{"formula": "entrance-channel complex of the gas-phase Ga(CH3)2F + HF → Ga(CH3)F2 + CH4 protolysis", "case": "in the singlet electronic state", "xc": "ωB97X-D3(BJ)", "separation of the hydrogen and carbon atoms between which the reaction forms a bond [angstrom]": 3.36, "H-C MBO (bond formed on reaction)": 0.00}
{"formula": "product complex (PC) for Ni(CH2CHCH2)2 + PH3 → Ni(CH2CHCH2)(PH2) + CH3CHCH2 (protolysis, gas phase)", "case": "in the singlet electronic state", "xc": "ωB97X-D3(BJ)", "separation of the hydrogen and carbon atoms between which the reaction forms a bond [angstrom]": 1.10, "H-C MBO (bond formed on reaction)": 0.96}
{"formula": "entrance-channel complex of the gas-phase In(CH3)2F + HF → In(CH3)F2 + CH4 protolysis", "case": "in the singlet electronic state", "xc": "ωB97X-D3(BJ)", "separation of the hydrogen and carbon atoms between which the reaction forms a bond [angstrom]": 3.46, "H-C MBO (bond formed on reaction)": 0.00}
{"formula": "Ga(CH3)3 + CH3SH → Ga(CH3S)(CH3)2 + CH4 protolysis transition state in the gas phase", "case": "singlet pathway", "xc": "ωB97X-D3(BJ)", "incipient H–C bond distance [angstrom]": 1.52, "forming-bond H-C Mayer BO": 0.31}
{"formula": "product complex (PC) for Mo(CH2CHCH2)4 + HI → Mo(CH2CHCH2)3I + CH3CHCH2 (protolysis, gas phase)", "case": "in the singlet electronic state", "xc": "ωB97X-D3(BJ)", "separation of the hydrogen and carbon atoms between which the reaction forms a bond [angstrom]": 1.10, "H-C MBO (bond formed on reaction)": 0.95}
{"formula": "the transition state of the gas-phase protolysis Ru(CH3)Cp(CO)2 + HCOOH → Ru(HCOO)Cp(CO)2 + CH4", "case": "singlet path, step 1 of 2", "xc": "ωB97X-D3(BJ)", "separation of the hydrogen and carbon atoms between which the reaction forms a bond [angstrom]": 1.27, "H-C MBO (bond formed on reaction)": 0.52}
{"formula": "Sn(CH3)2(NH2)2 + NH3 → Sn(CH3)(NH2)3 + CH4 protolysis transition state in the gas phase", "case": "singlet pathway", "xc": "ωB97X-D3(BJ)", "incipient H–C bond distance [angstrom]": 1.53, "forming-bond H-C Mayer BO": 0.45}
{"formula": "reactant complex of the gas-phase protolysis MoCp2Cl2 + N2H4 → Mo(NH2NH)CpCl2 + CpH", "case": "in the singlet electronic state", "xc": "ωB97X-D3(BJ)", "separation of the hydrogen and carbon atoms between which the reaction forms a bond [angstrom]": 3.00, "H-C MBO (bond formed on reaction)": 0.00}